Relaxed structures from a DFT study of an O vacancy near the interface of amorphous SiO2 on β-Ga2O3(-201)

They can include metastable forms and reference structures, such as a clean host or a free molecule. Learned potentials proposed many of the starting structures, and made any amorphous part.

A periodic cell (Ga120O311Si66, charge +1, net moment 1 μB), relaxed in HSE06:
497
Lattice="10.9108 10.5813 0 -10.2616 10.5813 0 0 0 27.0751" pbc="T T T"
Ga -6.44 6.849 0.293
O 5.819 7.385 0.302
Ga 3.855 6.872 0.372
Ga -2.271 11.223 0.384
Ga 8.323 11.201 0.363
Ga -0.344 2.904 0.648
Ga 1.716 4.761 0.728
Ga 0.034 13.512 0.678
Ga 2.12 15.378 0.733
O -0.812 1.122 0.837
O 3.475 5.168 0.864
O -4.734 7.199 0.921
O -2.536 9.45 0.919
O 8.044 9.419 0.88
O -0.505 11.754 0.89
O 3.864 15.78 0.869
O 1.404 3.026 1.121
O -1.613 6.571 1.06
O -1.254 17.174 1.052
Ga 6.354 8.899 1.232
O -8.16 10.934 1.207
O 1.746 13.685 1.248
O 0.518 19.498 1.239
Ga -4.199 8.868 1.337
O 0.171 8.94 1.288
O 2.335 10.981 1.263
O -7.51 8.037 1.351
O 2.954 8.04 1.447
O 7.24 12.225 1.391
O -3.325 12.297 1.404
O -4.287 4.488 1.488
O 5.073 10.117 1.494
O -5.429 10.151 1.527
O -6.135 13.003 1.492
O 4.422 12.988 1.51
O -3.948 15.181 1.496
O -1.535 3.872 1.577
O -1.181 14.509 1.58
O 0.814 6.009 1.697
O 1.164 16.624 1.678
Ga -5.709 14.7 2.238
Ga 4.897 14.69 2.247
Ga -1.198 19.013 2.181
Ga -3.991 6.123 2.342
Ga -1.562 8.514 2.297
Ga -10.125 10.664 2.282
Ga 0.458 10.719 2.319
Ga -4.932 11.834 2.338
Ga 5.622 11.804 2.326
Ga 7.756 13.803 2.3
Ga -2.797 13.86 2.314
Ga -7.041 9.649 2.406
Ga 3.467 9.667 2.443
Ga -7.789 12.688 2.408
Ga 1.884 18.156 2.404
Ga -0.91 5.473 2.534
Ga 1.375 7.583 2.513
Ga 2.8 12.721 2.482
Ga -3.624 16.654 2.545
Ga -0.537 16.073 2.571
O 7.045 7.929 2.808
O -3.376 8.05 2.989
O 9.505 10.025 3.226
O 0.779 1.524 3.304
O 4.999 5.766 3.335
O -8.872 9.319 3.314
O -1.069 10.096 3.286
O 2.961 3.704 3.389
O -5.488 5.703 3.403
O -0.528 7.335 3.424
O 1.684 9.352 3.366
O 1.115 12.134 3.373
O -0.303 17.866 3.425
O -2.618 5.372 3.462
O 3.813 11.342 3.482
O -6.774 11.354 3.461
O 6.118 13.442 3.462
O -4.47 13.533 3.459
O 3.342 14.289 3.457
O -2.27 15.864 3.546
O -2.056 2.245 3.629
O 6.705 10.626 3.568
O -3.892 10.734 3.64
O 0.119 4.372 3.717
O -6.035 8.564 3.663
O 4.483 8.557 3.66
O -1.716 12.893 3.659
O 0.489 14.99 3.748
O 2.272 6.536 3.803
O 2.675 17.13 3.772
Ga -0.374 2.677 4.197
Ga 6.129 9.052 4.236
Ga -2.226 11.229 4.196
Ga 8.355 11.155 4.159
Ga -0.029 13.304 4.236
Ga 1.818 4.813 4.251
Ga -6.517 6.901 4.276
Ga 3.973 6.914 4.287
Ga -4.39 9.094 4.263
Ga 2.195 15.428 4.272
Ga -9.037 9.418 5.224
Ga -2.806 5.241 5.305
Ga -0.645 7.334 5.306
Ga 1.536 9.445 5.265
Ga -6.848 11.522 5.312
Ga 3.743 11.525 5.337
Ga -4.661 13.664 5.284
Ga 5.93 13.665 5.273
Ga -0.328 17.91 5.292
Ga -2.449 15.78 5.399
O -3.286 3.557 5.841
O -7.362 9.837 5.831
O 3.224 9.841 5.85
O 1.362 18.344 5.831
O -1.109 5.655 5.879
O 1.035 7.781 5.86
O -5.16 11.989 5.864
O 5.442 11.978 5.852
O -2.971 14.108 5.89
O -0.763 16.237 5.922
O -3.999 6.422 6.035
O 6.585 6.408 6.015
O -1.856 8.518 6.003
O 8.721 8.513 5.987
O -10.205 10.615 5.999
O 0.377 10.634 6.041
O 8.216 11.288 6.028
O -0.493 2.807 6.063
O 1.676 4.913 6.104
O -6.727 7.033 6.11
O 3.844 7.034 6.116
O -4.562 9.176 6.082
O 6.014 9.15 6.054
O -2.362 11.303 6.063
O -8.003 12.725 6.08
O 2.593 12.729 6.106
O -0.158 13.405 6.097
O -5.823 14.843 6.075
O 4.78 14.833 6.098
O 2.024 15.504 6.122
Ga 9.391 10.042 7.027
Ga 0.697 1.56 7.078
Ga -2.281 2.466 7.065
Ga 2.891 3.672 7.119
Ga -0.08 4.548 7.112
Ga -5.525 5.795 7.112
Ga 5.048 5.793 7.105
Ga 2.076 6.671 7.101
Ga -3.385 7.93 7.109
Ga 7.197 7.929 7.094
Ga -6.352 8.806 7.125
Ga 4.231 8.807 7.132
Ga -1.198 10.043 7.052
Ga -4.169 10.945 7.135
Ga 6.428 10.949 7.124
Ga 1.03 12.151 7.107
Ga -1.954 13.032 7.109
Ga 3.237 14.256 7.137
Ga 0.265 15.129 7.143
Ga 2.413 17.253 7.096
O -1.094 1.219 8.075
O 3.271 5.416 8.114
O 0.531 6.088 8.122
O -5.139 7.559 8.097
O 5.448 7.556 8.082
O -7.909 8.212 8.096
O 2.68 8.208 8.107
O -2.973 9.682 8.085
O 7.607 9.681 8.067
O -5.743 10.367 8.104
O 4.856 10.367 8.096
O -0.759 11.806 8.106
O 7.102 12.47 8.145
O 3.61 16.001 8.13
O 0.872 16.675 8.137
O 1.096 3.314 8.151
O -1.638 3.958 8.151
O -0.17 8.951 8.25
O -3.492 12.456 8.169
O 1.435 13.899 8.176
O -1.313 14.543 8.166
O 0.15 19.532 8.234
O -4.476 4.724 8.32
O -2.33 6.818 8.288
O -8.564 11.068 8.313
O 2.037 11.067 8.328
O -4.158 15.302 8.303
O -2.011 17.399 8.277
O -6.34 13.195 8.366
O 4.26 13.191 8.382
Ga -0.647 7.284 8.839
Ga -0.325 17.865 8.827
Ga -2.803 5.155 8.914
Ga -9.079 9.394 8.859
Ga 1.512 9.395 8.867
Ga -2.487 15.738 8.909
Ga -6.893 11.533 8.97
Ga 3.71 11.528 8.981
Ga -4.664 13.649 8.956
Ga 5.935 13.651 8.97
Ga -1.232 1.327 9.923
Ga 5.273 7.672 9.95
Ga 7.433 9.814 9.945
Ga -0.894 11.901 9.95
Ga 0.948 3.419 10.032
Ga 3.123 5.52 9.973
Ga -5.308 7.664 9.964
Ga -3.147 9.809 9.96
Ga 3.464 16.1 9.987
Ga 1.289 13.997 10.056
O 4.823 5.967 10.436
O -3.585 8.081 10.399
O 6.997 8.085 10.388
O -1.422 10.228 10.401
O 9.158 10.235 10.389
O -5.755 5.963 10.473
O 0.417 1.762 10.567
O 2.629 3.87 10.592
O 0.758 12.339 10.584
O 2.968 14.452 10.617
O -0.763 7.3 10.688
O -6.392 8.906 10.692
O 4.186 8.919 10.663
O 1.316 9.407 10.695
O -0.436 17.876 10.677
O 1.644 19.982 10.69
O -2.916 5.2 10.783
O 2.024 6.763 10.755
O -4.276 10.934 10.823
O 6.305 10.947 10.798
O -7.116 11.721 10.781
O 3.48 11.721 10.79
O -4.624 13.815 10.803
O 5.962 13.821 10.822
O -2.592 15.777 10.77
O 2.367 17.339 10.78
O -0.228 4.569 10.925
O 0.105 15.147 10.936
O -1.927 12.851 11.256
O 8.648 12.861 11.251
Ga -2.612 7.034 11.619
Ga -0.361 9.161 11.619
Ga -2.279 17.612 11.597
Ga -0.035 19.743 11.604
Ga 0.494 6.178 11.686
Ga -7.878 8.358 11.75
Ga 2.699 8.367 11.725
Ga 0.827 16.754 11.692
Ga -4.525 15.503 11.763
Ga 6.066 15.5 11.814
Ga 4.666 10.451 11.942
Ga -8.771 11.277 11.904
Ga 1.818 11.277 11.918
Ga -1.813 4.133 11.981
Ga -5.914 10.444 11.958
Ga -3.832 12.417 11.963
Ga 6.75 12.415 11.962
Ga -6.724 13.372 11.999
Ga 3.87 13.376 12.024
Ga -1.489 14.704 11.98
O 8.647 8.64 12.445
O -1.945 8.645 12.458
O -4.221 6.475 12.634
O 6.367 6.463 12.601
O 0.121 10.745 12.64
O 10.706 10.745 12.625
O -7.645 10 12.678
O 2.946 9.995 12.677
O 4.194 4.421 12.779
O 0.687 7.858 12.835
O -5.499 12.168 12.763
O 5.092 12.163 12.772
O 4.521 14.997 12.834
O 1.004 18.417 12.832
O 1.923 2.31 12.916
O -1.622 5.942 12.945
Ga -1.137 11.982 12.931
Ga 9.447 11.984 12.907
O 2.258 12.883 12.932
O -1.307 16.515 12.935
O 1.415 5.154 13.004
O -6.936 7.279 13.034
O 3.653 7.272 12.964
O 1.746 15.728 13.022
O 5.705 9.365 13.149
O -3.242 14.232 13.117
O -4.887 9.366 13.19
O 7.299 14.264 13.163
O -0.901 3.092 13.334
O -2.778 11.317 13.339
O 7.808 11.314 13.317
O -0.565 13.671 13.342
Ga -3.11 9.506 13.539
Ga 7.477 9.504 13.519
Ga 3.095 5.677 13.556
Ga 3.417 16.255 13.599
Ga 0.836 3.539 13.731
Ga -5.2 7.633 13.74
Ga 5.381 7.632 13.68
Ga 1.17 14.112 13.745
Si -2.177 6.561 14.421
Si -1.88 17.133 14.401
O -3.193 7.843 14.529
O 7.371 7.838 14.501
Si 0.548 7.879 14.468
Si 0.847 18.434 14.463
Si -3.612 3.857 14.819
Si -3.274 14.406 14.768
O 1.135 19.937 14.936
O -0.81 7.201 15.045
O 0.836 9.376 14.965
O -0.516 17.766 15.038
O 1.666 6.868 15.056
O -2.519 15.813 15.13
O 1.959 17.43 15.076
O -2.795 5.236 15.156
O -4.814 14.441 15.293
O 0.715 4.202 15.436
O 4.809 7.244 15.353
O -5.722 7.256 15.439
O -2.603 13.131 15.527
O 7.938 13.104 15.506
O 5.811 14.561 15.486
O 1.076 14.753 15.456
O 3.128 5.116 15.551
O 9.523 10.933 15.624
O -1.018 10.979 15.652
O 3.462 15.743 15.652
Si 1.5 5.497 15.926
Si 1.819 16.066 15.963
Si 0.475 10.445 16.113
Si 0.754 20.987 16.093
Si -6.105 14.574 16.223
O 1.083 1.109 16.284
O 1.469 11.726 16.284
O -7.105 13.318 16.284
Si 8.379 11.826 16.384
Si -2.158 11.867 16.425
O 3.562 13.379 16.43
Si 4.504 14.684 16.405
Si 4.824 7.997 16.733
Si -5.706 8.05 16.799
O 3.864 9.32 16.863
O -6.67 9.377 16.853
O 7.139 10.912 16.899
O -3.407 10.974 16.95
O 6.342 8.454 17.134
O -4.191 8.521 17.206
Si -8.183 12.571 17.235
Si 2.447 12.578 17.285
O 0.981 5.942 17.366
O 1.254 16.491 17.389
O 0.798 20.097 17.429
O 0.508 9.581 17.464
O -1.343 12.331 17.731
O 9.185 12.3 17.688
O -5.669 15.023 17.703
O 4.229 7.025 17.902
O 4.822 15.169 17.921
O -6.316 7.158 18.026
Si 6.716 9.759 17.996
Si -3.849 9.843 18.062
O -2.514 4.154 18.171
O 3.348 11.613 18.184
O -7.244 11.664 18.156
O -2.1 14.743 18.24
O 1.283 2.953 18.273
Si -6.793 10.14 18.285
Si 3.787 10.085 18.298
O 1.632 13.518 18.329
Si 4.874 5.748 18.623
Si 0.193 6.272 18.746
O -1.429 6.411 18.697
Si -2.163 2.735 18.84
Si -5.708 5.906 18.823
O 5.338 10.091 18.834
O -3.81 16.653 18.765
Si 0.512 16.84 18.786
O -1.109 17.024 18.769
O -4.108 6.128 18.85
O -5.254 10.173 18.854
Si -1.772 13.321 18.909
Si 1.3 19.78 18.931
Si 0.976 9.226 18.968
O 7.96 9.481 19.006
Si -2.677 5.465 19.108
O -8.034 9.495 19.132
O -2.627 9.615 19.113
Si -2.365 16.066 19.13
O 2.568 9.452 19.181
O 0.735 7.671 19.299
O 1.111 18.228 19.303
O 7.38 12.799 19.545
O -3.148 12.816 19.602
Si 0.615 3.435 19.68
O 0.56 5.048 19.721
Si 0.993 14.012 19.74
O -0.882 2.834 19.81
O 0.893 15.624 19.767
O 0.249 20.651 19.82
O -0.043 10.136 19.861
O -0.502 13.405 19.903
O 4.164 5.479 20.039
Si 8.965 9.773 20.251
Si -1.587 9.877 20.337
O 4.618 16.438 20.332
O -2.657 4.968 20.649
O -2.424 15.636 20.689
O 1.383 2.995 21.009
Si 7.244 12.147 21.027
O 1.843 13.591 21.031
O 8.371 11.011 21.076
Si -3.331 12.216 21.103
O -2.148 11.121 21.205
O 5.765 11.53 21.238
O -1.438 8.609 21.338
O -4.775 11.514 21.293
O -1.185 19.142 21.326
Si 4.188 5.619 21.665
O -7.285 10.328 21.723
O 3.318 10.274 21.824
Si 4.729 16.14 21.937
Si -3.265 4.337 22.016
Si -3.126 15.088 22.043
O 7.665 13.301 22.07
O -3.099 13.464 22.112
Si -6.135 11.438 22.165
Si 4.504 11.355 22.23
O -6.733 12.92 22.193
O 6.082 15.29 22.154
O -4.664 15.566 22.17
Si 2.28 3.336 22.302
O 2.898 4.829 22.27
O 3.86 12.805 22.427
Si 2.678 13.88 22.38
O 3.387 15.328 22.368
O 1.192 19.404 22.543
O 0.936 8.805 22.669
Si -0.725 8.642 22.797
Si -8.428 9.803 22.813
Si -0.454 19.291 22.769
O -6.061 6.849 22.912
Si 2.258 9.728 22.976
O -2.312 4.889 23.189
O -2.264 15.709 23.247
O -9.077 11.181 23.316
O -1.214 7.294 23.542
O -1.351 9.939 23.542
O 9.279 10.078 23.475
O 1.677 11.087 23.607
O -0.987 18.021 23.635
O 1.427 3.116 23.686
O 5.115 10.902 23.658
O -5.716 11.11 23.689
O 1.7 13.677 23.688
O -7.521 9.193 23.997
Si -2.293 6.211 24.117
O 3.272 9.096 24.084
O -3.82 6.666 24.216
Si -2.024 16.931 24.255
Si 0.936 1.745 24.397
Si -5.339 7.178 24.356
Si 1.156 12.345 24.434
O -5.058 8.764 24.613
Si -6.181 9.892 24.621
O -0.443 12.192 24.574
O 6.782 6.934 24.689
O -0.631 1.622 24.788
Si 4.454 9.984 24.792
Si -1.316 10.831 24.878
Si 9.33 10.86 24.885
O 5.602 9.056 25.425
O -1.855 5.84 25.611
O -6.251 6.667 25.574
O 4.183 6.793 25.645
O -1.447 16.349 25.624
Si 5.638 7.461 25.664
O -2.614 11.322 25.669
O 8.016 11.346 25.651
O -8.535 12.052 25.799
O 9.903 9.693 25.883
O -0.656 9.785 25.949
O 3.892 10.885 26.014
O 1.676 12.196 25.989
O -6.49 10.457 26.108
O 0.237 7.293 26.326
O -8.792 9.434 26.297
O 1.795 9.479 26.348
O 0.604 17.835 26.301
O 0.117 4.669 26.723
Si 0.37 8.845 26.716
Si -7.976 10.781 26.652
Si 2.441 10.929 26.694
O 0.511 15.23 26.74
Si 0.707 19.394 26.665
Si -0.79 6.087 26.774
Si -0.397 16.64 26.795

A periodic cell (Ga120O311Si66), relaxed in HSE06:
497
Lattice="10.9108 10.5813 0 -10.2616 10.5813 0 0 0 27.0751" pbc="T T T"
Ga 4.118 6.832 0.223
Ga -6.489 6.848 0.306
Ga -2.267 11.18 0.377
Ga 8.324 11.183 0.382
Ga -0.327 2.9 0.67
Ga 1.752 4.773 0.681
Ga -0.006 13.473 0.656
Ga 2.074 15.349 0.684
O 3.509 5.176 0.785
O -0.478 11.687 0.842
O 3.827 15.757 0.823
O -0.806 1.12 0.853
O -4.771 7.185 0.917
O 5.823 7.18 0.871
O -2.546 9.407 0.912
O 8.052 9.403 0.897
O 1.429 3.038 1.112
O -1.625 6.533 1.057
O 1.759 13.595 1.062
O -1.293 17.127 1.06
O -8.185 10.913 1.22
O 2.46 10.869 1.161
O 3.057 7.993 1.345
Ga -4.215 8.846 1.342
Ga 6.379 8.839 1.312
O 0.174 8.881 1.264
O 0.504 19.475 1.273
O -7.551 8.006 1.395
O -3.32 12.228 1.414
O 7.272 12.231 1.419
O -4.296 4.483 1.472
O -5.452 10.12 1.542
O 5.155 10.122 1.525
O -6.144 12.971 1.488
O 4.454 12.968 1.475
O -3.97 15.062 1.462
O -1.518 3.868 1.6
O -1.194 14.444 1.585
O 0.833 5.983 1.69
O 1.156 16.562 1.693
Ga -5.709 14.685 2.203
Ga 4.876 14.679 2.208
Ga -4.013 6.11 2.34
Ga -1.559 8.463 2.286
Ga 0.465 10.649 2.276
Ga -10.113 10.666 2.289
Ga -4.944 11.805 2.346
Ga 5.648 11.803 2.344
Ga -2.825 13.822 2.31
Ga 7.761 13.825 2.317
Ga -3.686 16.694 2.318
Ga -1.229 19.047 2.276
Ga 1.513 7.547 2.397
Ga -7.066 9.62 2.427
Ga 3.535 9.613 2.391
Ga -7.787 12.689 2.408
Ga 2.806 12.676 2.372
Ga 1.807 18.13 2.432
Ga -0.574 16.049 2.544
Ga -0.9 5.474 2.551
O -3.395 8.009 2.984
O 7.189 8.005 2.962
O 0.783 1.539 3.306
O -8.882 9.32 3.336
O 1.711 9.314 3.309
O -1.063 10.055 3.267
O 9.521 10.059 3.263
O 1.114 12.11 3.269
O 2.971 3.706 3.378
O 5.067 5.695 3.364
O -0.57 7.284 3.423
O 3.804 11.333 3.448
O 3.284 14.271 3.364
O -2.316 15.906 3.449
O 5.386 16.27 3.381
O -0.23 17.871 3.42
O -2.645 5.323 3.461
O -6.784 11.34 3.469
O -4.476 13.462 3.462
O 6.104 13.459 3.465
O -3.895 10.686 3.643
O 6.693 10.684 3.643
O -2.054 2.278 3.666
O 0.131 4.387 3.739
O -6.053 8.545 3.684
O 4.534 8.544 3.664
O -1.723 12.853 3.654
O 0.458 14.955 3.727
O 2.321 6.546 3.781
O 2.639 17.118 3.793
Ga -0.361 2.692 4.206
Ga 1.841 4.833 4.236
Ga -2.229 11.188 4.177
Ga 8.359 11.188 4.178
Ga -0.027 13.258 4.194
Ga 2.166 15.4 4.233
Ga -6.549 6.88 4.268
Ga 4.044 6.881 4.261
Ga -4.399 9.055 4.267
Ga 6.186 9.052 4.253
Ga -9.041 9.42 5.234
Ga 1.547 9.414 5.215
Ga -2.813 5.223 5.304
Ga -0.652 7.318 5.289
Ga -6.846 11.517 5.315
Ga 3.739 11.513 5.295
Ga -4.661 13.657 5.272
Ga 5.923 13.655 5.274
Ga -2.485 15.804 5.294
Ga -0.324 17.901 5.29
O 1.03 7.767 5.844
O -7.367 9.838 5.849
O 3.22 9.834 5.833
O -3.301 3.549 5.869
O -1.123 5.647 5.894
O -5.162 11.985 5.876
O 5.42 11.981 5.87
O -2.972 14.13 5.861
O -0.795 16.226 5.883
O 1.355 18.35 5.852
O -4.002 6.412 6.034
O 6.587 6.409 6.029
O -1.856 8.507 6.005
O 8.731 8.507 6.002
O -10.203 10.616 6.021
O 0.387 10.611 6.008
O -0.486 2.809 6.077
O 1.687 4.915 6.099
O -6.734 7.024 6.109
O 3.855 7.023 6.103
O -4.567 9.162 6.088
O 6.019 9.156 6.077
O -2.364 11.293 6.052
O 8.221 11.293 6.054
O -7.997 12.722 6.094
O 2.589 12.717 6.082
O -0.159 13.384 6.066
O -5.815 14.83 6.089
O 4.767 14.829 6.087
O 2.01 15.49 6.096
Ga -1.192 10.038 7.034
Ga 9.391 10.038 7.038
Ga 0.7 1.56 7.087
Ga -2.284 2.458 7.079
Ga 2.9 3.67 7.122
Ga -0.077 4.545 7.11
Ga -5.533 5.788 7.103
Ga 5.057 5.788 7.102
Ga 2.084 6.666 7.082
Ga -3.386 7.924 7.107
Ga 7.201 7.921 7.102
Ga -6.353 8.801 7.125
Ga 4.234 8.799 7.115
Ga -4.166 10.943 7.133
Ga 6.419 10.94 7.125
Ga 1.027 12.136 7.078
Ga -1.958 13.039 7.074
Ga 3.221 14.247 7.117
Ga 0.249 15.123 7.103
Ga 2.408 17.246 7.083
O -1.089 1.223 8.091
O 3.276 5.415 8.123
O 0.535 6.088 8.118
O 5.444 7.549 8.094
O -5.142 7.551 8.096
O -7.908 8.203 8.102
O 2.68 8.204 8.097
O -2.975 9.681 8.084
O 7.609 9.678 8.081
O -5.737 10.361 8.113
O 4.848 10.357 8.107
O -0.763 11.802 8.086
O 3.598 15.994 8.12
O 0.858 16.665 8.115
O 1.103 3.32 8.162
O -1.637 3.953 8.164
O -3.487 12.465 8.166
O 7.095 12.46 8.162
O 1.427 13.896 8.155
O -1.311 14.534 8.159
O -4.487 4.722 8.323
O -2.337 6.818 8.298
O -0.175 8.954 8.251
O -8.561 11.071 8.327
O 2.025 11.068 8.322
O -4.16 15.304 8.327
O -2.01 17.397 8.294
O 0.148 19.534 8.252
O -6.338 13.198 8.387
O 4.246 13.194 8.381
Ga -0.646 7.281 8.829
Ga -0.321 17.86 8.83
Ga -2.809 5.15 8.908
Ga -9.075 9.392 8.857
Ga 1.513 9.39 8.857
Ga -2.482 15.731 8.911
Ga -6.886 11.531 8.975
Ga 3.7 11.527 8.97
Ga 5.924 13.647 8.966
Ga -4.66 13.65 8.975
Ga -1.233 1.336 9.933
Ga -0.912 11.92 9.929
Ga 0.957 3.425 10.037
Ga 3.136 5.521 9.978
Ga -5.314 7.669 9.958
Ga 5.274 7.663 9.959
Ga -3.158 9.82 9.952
Ga 7.429 9.816 9.95
Ga 1.279 14.007 10.031
Ga 3.454 16.105 9.973
O -3.593 8.093 10.406
O 6.994 8.088 10.402
O 9.151 10.247 10.403
O -1.436 10.251 10.406
O -5.765 5.968 10.468
O 4.824 5.964 10.48
O 0.416 1.773 10.58
O 2.633 3.878 10.619
O 0.737 12.356 10.577
O 2.956 14.46 10.61
O -0.758 7.304 10.683
O -6.398 8.915 10.682
O 4.192 8.908 10.691
O 1.319 9.412 10.691
O -0.435 17.887 10.684
O 1.641 19.996 10.691
O -2.916 5.2 10.782
O 2.042 6.764 10.777
O -4.282 10.948 10.82
O 6.308 10.94 10.828
O -7.116 11.725 10.788
O 3.47 11.723 10.784
O -4.633 13.826 10.832
O 5.958 13.821 10.822
O -2.59 15.785 10.787
O 2.358 17.348 10.766
O -0.219 4.575 10.937
O 0.105 15.158 10.934
O -1.944 12.875 11.266
O 8.647 12.869 11.266
Ga -2.608 7.037 11.606
Ga -0.362 9.171 11.603
Ga -2.289 17.62 11.613
Ga -0.041 19.752 11.605
Ga 0.503 6.182 11.69
Ga -7.888 8.369 11.737
Ga 2.705 8.365 11.748
Ga 0.824 16.768 11.689
Ga -4.527 15.504 11.828
Ga 6.061 15.503 11.801
Ga -5.924 10.453 11.949
Ga -8.774 11.28 11.904
Ga 1.813 11.281 11.9
Ga -1.81 4.138 11.984
Ga 4.666 10.448 11.956
Ga -3.845 12.422 11.976
Ga 6.746 12.422 11.976
Ga -6.726 13.382 12.024
Ga 3.861 13.377 12.012
Ga -1.485 14.725 11.983
O -1.938 8.648 12.456
O 8.642 8.652 12.455
O -4.22 6.474 12.625
O 6.363 6.483 12.636
O 0.117 10.754 12.631
O 10.702 10.752 12.633
O -7.648 10.002 12.68
O 2.938 10.004 12.681
O 0.691 7.857 12.833
O -5.506 12.168 12.778
O 5.081 12.168 12.774
O 4.52 14.997 12.826
O 1.016 18.451 12.835
O 1.923 2.305 12.93
O 4.188 4.42 12.851
O -1.627 5.947 12.946
Ga -1.14 11.994 12.915
Ga 9.447 11.993 12.92
O 2.246 12.892 12.922
O 1.419 5.158 13.023
O -6.935 7.28 12.999
O 3.652 7.287 13.033
O 1.744 15.745 13.016
O -1.299 16.535 12.95
O -4.889 9.374 13.171
O 5.692 9.373 13.192
O -3.314 14.286 13.193
O 7.3 14.261 13.176
O -0.897 3.103 13.345
O -2.78 11.327 13.334
O 7.809 11.328 13.343
O -0.579 13.687 13.341
Ga -3.113 9.515 13.522
Ga 7.471 9.517 13.527
Ga 3.089 5.687 13.604
Ga 3.421 16.263 13.581
Ga 0.842 3.54 13.74
Ga -5.204 7.641 13.713
Ga 5.386 7.639 13.749
Ga 1.162 14.126 13.731
Si -2.19 6.575 14.413
Si -1.856 17.166 14.419
O -3.211 7.853 14.515
Si 0.54 7.881 14.464
O 7.38 7.86 14.525
Si 0.874 18.483 14.467
Si -3.608 3.866 14.829
Si -3.301 14.472 14.848
O 0.836 9.381 14.947
O -0.827 7.222 15.039
O -0.494 17.823 15.039
O 1.181 19.981 14.957
O 1.645 6.858 15.064
O 1.976 17.457 15.063
O -2.809 5.257 15.159
O -2.473 15.85 15.168
O 4.843 7.243 15.444
O -5.772 7.266 15.399
O 1.066 14.78 15.44
O 0.762 4.182 15.452
O -2.636 13.144 15.519
O 7.977 13.143 15.537
O 5.811 14.55 15.495
O -1.022 11 15.62
O -4.767 14.598 15.572
O 3.462 15.745 15.629
O 3.141 5.182 15.702
O 9.593 11.005 15.65
Si 1.823 16.087 15.939
Si 1.498 5.499 15.961
Si -10.089 10.465 16.113
Si 0.464 10.454 16.09
O 1.159 1.168 16.326
O 1.458 11.729 16.291
Si -2.183 11.867 16.388
Si 8.432 11.872 16.418
O 3.534 13.389 16.417
Si 4.49 14.682 16.394
Si 4.182 4.151 16.492
O -7.015 13.42 16.52
Si -5.746 8.049 16.762
Si 4.867 8.042 16.802
O 3.911 9.377 16.846
O -6.691 9.389 16.853
O -3.426 10.947 16.883
O 7.184 10.959 16.915
O -4.22 8.497 17.141
O 6.391 8.508 17.166
Si -8.144 12.608 17.345
Si 2.428 12.593 17.289
O 0.91 5.94 17.37
O 0.479 9.575 17.431
O 1.276 16.517 17.369
O 0.853 20.152 17.445
O -1.687 1.743 17.741
O -1.395 12.33 17.708
O 4.792 15.167 17.915
O 4.476 4.648 18.018
O -6.345 7.152 17.991
Si -3.852 9.809 17.992
Si 6.745 9.822 18.021
O 4.276 7.197 18.075
O -2.493 4.149 18.209
O -7.252 11.639 18.249
O 3.346 11.65 18.195
O -2.2 14.752 18.193
Si -6.783 10.117 18.308
Si 3.8 10.124 18.288
O 1.607 13.524 18.333
O 1.292 2.957 18.389
Si 0.143 6.292 18.749
O -1.476 6.449 18.706
O -1.112 17.013 18.707
Si -5.734 5.911 18.803
O -4.134 6.123 18.814
O -5.228 10.142 18.833
O 5.35 10.155 18.835
Si 0.507 16.856 18.752
Si -2.142 2.74 18.904
Si 4.878 5.97 18.925
Si 0.972 9.224 18.927
Si -1.844 13.334 18.866
O -3.779 16.749 18.889
Si 1.325 19.792 18.947
O -2.605 9.545 18.997
O 7.981 9.561 19.043
Si -2.705 5.476 19.112
O 2.558 9.47 19.126
Si -2.356 16.066 19.128
O -7.999 9.44 19.163
O 0.734 7.676 19.275
O 1.082 18.243 19.29
O -3.207 12.809 19.573
O 7.396 12.789 19.594
O 0.503 5.093 19.744
Si 0.93 14.032 19.725
O 0.871 15.644 19.734
Si 0.611 3.486 19.771
O -0.059 10.098 19.834
O -0.566 13.43 19.844
O 0.29 20.678 19.84
O -0.874 2.849 19.897
Si -1.609 9.806 20.252
Si 9.005 9.815 20.279
O 4.608 16.47 20.318
O 4.363 6 20.471
O -2.704 4.987 20.652
O -2.319 15.558 20.661
O 1.407 3.178 21.118
O -2.171 11.044 21.096
O 8.454 11.057 21.13
Si 7.272 12.139 21.084
Si -3.32 12.156 21.061
O 1.697 13.644 21.068
O -1.551 8.57 21.299
O 5.839 11.434 21.33
O -4.773 11.499 21.302
O -1.167 19.156 21.316
O -7.27 10.335 21.723
O 3.304 10.272 21.672
Si 4.702 16.172 21.925
Si -3.301 4.363 22.026
Si -2.904 14.929 22.038
Si 4.479 5.676 22.114
Si 4.441 11.386 22.146
O 3.869 12.874 22.102
O -2.898 13.313 22.098
O 7.638 13.327 22.108
Si -6.133 11.452 22.174
O -6.715 12.937 22.171
O -4.463 15.31 22.195
O 6.047 15.313 22.159
Si 2.666 13.908 22.325
O 3.35 15.369 22.332
Si 2.366 3.415 22.391
O 0.83 8.801 22.444
O 3.091 4.863 22.459
O 1.211 19.411 22.524
Si -0.803 8.675 22.738
Si 2.111 9.778 22.728
Si -8.429 9.826 22.803
Si -0.431 19.257 22.764
O -6.091 6.877 22.906
O -2.335 4.938 23.173
O 1.489 11.175 23.207
O -1.908 15.479 23.177
O -9.081 11.217 23.269
O -1.293 10.031 23.496
O 9.289 10.016 23.51
O -1.296 7.37 23.562
O -0.921 17.936 23.563
O -5.737 11.147 23.709
O 4.75 11.077 23.701
O 1.847 13.648 23.723
O 1.501 3.129 23.76
O 2.955 9.118 23.928
O -7.542 9.234 24.011
Si -2.336 6.241 24.127
Si -1.964 16.8 24.109
O 6.745 6.596 24.154
O -3.872 6.659 24.246
Si 5.179 7.015 24.164
O 5.438 8.637 24.212
Si 0.939 1.742 24.395
Si -5.382 7.202 24.36
Si 1.326 12.254 24.377
Si 4.343 9.752 24.515
O -5.071 8.788 24.585
Si -6.193 9.917 24.631
O -0.638 1.618 24.751
O -0.232 12.139 24.814
Si -1.232 10.826 24.902
Si 9.341 10.843 24.896
O 4.297 6.672 25.475
O -1.889 5.812 25.601
O -6.309 6.722 25.576
O -1.563 16.425 25.61
O 8.022 11.32 25.661
O -2.542 11.35 25.654
O 2.177 11.896 25.718
O -8.568 11.986 25.801
O -0.706 9.66 25.916
O 9.943 9.719 25.918
O 4.122 10.171 26.07
O -6.496 10.449 26.129
O 0.215 7.204 26.311
O 1.766 9.326 26.292
O -8.774 9.361 26.34
O 0.55 17.819 26.314
Si 2.656 10.628 26.62
O 0.099 4.624 26.719
Si 0.342 8.754 26.69
Si -7.993 10.736 26.669
O 0.428 15.226 26.714
Si 0.699 19.366 26.701
Si -0.822 6.026 26.77
Si -0.484 16.633 26.771
